compound & space group & case & theory & remark & result \\
\hline
non-crystalline HfO$_{2}$ layer over a non-crystalline InGaZn$_{4}$O$_{7}$ underlayer & - & O atom (bonded to 2 Zn at 2.04 to 2.12 Å, 1 Hf at 2.06 Å and 1 In at 2.34 Å; 2.3 Å from the defect's centre; 1.0 Å into the amorphous InGaZn4O7 from the interface) at an O vacancy (charge 0; 0.6 Å into the amorphous InGaZn4O7 from the interface) in a stack & r²SCAN ΔSCF on HSE06 geometries & atoms' shifts narrowly missed their lab check; one small model of the interface & ΔE$_{B}$(O 1s) relative to the same atom in the defect-free system 0.32 eV \\
cubic GaP & - & Nb$_{Ga}$ defect, charge +1, spin 1/2, about D2d symmetry, nucleus: Nb with 4 P at 2.42 Å, part of the defect and with the most spin & r²SCAN on HSE06 geometries & transition-metal guests' couplings missed their lab check; much of the isotropic part may be the PAW potential's error; the PAW potential put a test molecule's isotropic part far off; the orbital term is left out, and may be large; in a test radical the isotropic part was over 25% off the all-electron value & A$_{iso}$(⁹³Nb) -69.5 MHz \\
In-substituted Pbca ZrO$_{2}$ (antipolar orthorhombic), In/(all cations) = 6.25%, compensating O vacancy site fraction = 1.56% & - & clamped to the polar phase's (001) plane at +2% biaxial strain, in its own lowest orientation, one quasi-random Zr30In2O63 cell & r²SCAN+rVV10 & - & average Bader charge of In 2.00 e; average Bader charge of Zr 2.69 e; average Bader charge of O -1.34 e \\
cubic MgO & Fm$\bar{3}$m & Fe$_{Mg}$ defect, net spin 5 μB at charge +1 and 4 μB at charge 0 & HSE06 & the carrier changes its orbital on the way; such barriers missed their lab check, and real ones can be far lower & activation barrier for capture of an electron at charge +1, Marcus model 1.11 eV; height of the crossing point above the initial-state minimum in the configuration coordinate diagram, hole capture at q = 0 0.71 eV; E$_{b}$ (Marcus), hole capture, q = 0 0.63 eV \\
rutile GeO2 (P42/mnm) with Mo on 4.17% of the Ge sites (1.5×10²¹ cm⁻³) & - & periodic array of neutral dopants, at the undoped r2SCAN lattice, no spin-orbit coupling & HSE06 on r²SCAN geometries & not checked against measurements & lowest min.-spin Mo d-level centroid in the CB, E − E$_{VBM}$ 4.89 eV; onset of the lowest minority-spin Mo d-derived states in the conduction band above the VBM 4.77 eV; top of the lowest Mo d level for minority spin inside the conduction band, VBM-referenced 5.04 eV; filling of the lowest minority-spin molybdenum d level in the conduction band 0.0 %; percentage of the lowest minority-spin Mo d level in the conduction band residing on Mo 77 % \\
rutile GeO$_{2}$ & - & Au hopping between interstitial positions, path: the lowest for long-range travel along one line, charge +3 & r²SCAN & not checked against measurements & E$_{m}$ 0.94 eV; migration volume (positive if pressure raises the barrier) 2.9 Å3; strain derivative of the migration barrier for biaxial strain in the (001) plane (tensile positive) -367 meV/%; change in migration barrier per unit tensile strain, uniaxial stress along [100] -97 meV/% \\
amorphous InGaZnO$_{4}$ (a-InGaZnO$_{4}$) & - & O atom (bonded to 2 In and 2 Zn; 3.47 Å from the defect) at an O vacancy with one H 2.7 Å away (charge -1; as H on metal; the missing O was bonded to 1 In and 3 Zn; the metals nearest to the vacant site are In at 1.4 Å, Zn at 2.2 Å, Zn at 2.4 Å, Zn at 3.0 Å and In at 3.2 Å) & HSE06 on r²SCAN geometries & such values missed their lab check; a learned potential made the glass; metals trap two of the electrons, and in HSE06 such forms are almost never as stable as charge +1; includes a lasting rearrangement of the glass & nuclear quadrupole coupling constant C_Q of ¹⁷O 3.80 MHz \\
trigonal Ta$_{2}$C & P$\bar{3}$m1 & Ca$_{Ta}$ defect, rich limits set by the pure elements or spontaneous vacancies, ignoring other compounds & PBEsol on r²SCAN geometries & not checked against measurements & defect formation energy of dissolved Ca, Ta-rich chemical potentials, bulk Ca reference 3.55 eV; defect formation energy of dissolved Ca, C-rich chemical potentials, bulk Ca reference 2.55 eV \\
ordered Hf$_{0.5}$Zr$_{0.5}$O$_{2}$ & Pc & Mn$_{Hf}$ defect, polar orthorhombic phase, Hf and Zr in alternate (001) planes, charge -1, spin 2, about C1 symmetry, nucleus: O with 2 Zr at 1.97 to 2.09 Å and 1 Mn at 2.12 Å, 2.12 Å from the atom with the most spin & HSE06 & - & smallest-magnitude principal value of the ¹⁷O hyperfine tensor -10.5 MHz; intermediate-magnitude principal value of the ¹⁷O hyperfine tensor -10.9 MHz; oxygen-17 hyperfine interaction tensor eigenvalue farthest from zero -18.5 MHz; core-polarization contribution to the ¹⁷O isotropic hyperfine coupling constant 2.13 MHz \\
Ni(tmeda)Cl adsorbed on Al-terminated Ni2Al3(10-11) & - & tmeda: tetramethylethylenediamine & optB88-vdW//rev-vdW-DF2 & the same calculation in rev-vdW-DF2 missed its lab check & E$_{f}$ [Ni(s)/CH$_{4}$(g)/NH$_{3}$(g)/HCl(g)/H$_{2}$(g) references] 1.40 eV \\
(101) surface of α-cristobalite SiO$_{2}$ with a single-silanol density of 4.9 nm⁻² & - & F atom (in F4W; bonded to W; one of 2 alike) of the adsorbed product of the step O-H* + O-WF5* → (O)2WF4* + HF (earlier: WF6 binds at O-H and loses F as HF), coverage 0.61 per nm² & r²SCAN ΔSCF on r²SCAN+rVV10 geometries & its lab check passed, but had no case like this; the product may have lower forms; less sure, as electrons probably drifted into a level that the hole pulls down & F 1s core-level binding energy (CLBE, from the surface's pre-adsorption vacuum level, aligned to one measured peak) 691.43 eV \\
amorphous In-Ga-O with In:Ga = 1:5 & - & Ga atom (bonded to 4 O; 3.95 Å from the defect) at an O vacancy holding two H (charge 0; as two H on metals; the missing O was bonded to 3 Ga; nearest metals Ga at 2.0 Å, Ga at 2.1 Å, Ga at 2.5 Å, Ga at 3.4 Å and In at 3.5 Å) & HSE06 on r²SCAN geometries & such values missed their lab check; a learned potential made the glass & gallium-71 quadrupolar coupling C_Q -16.1 MHz \\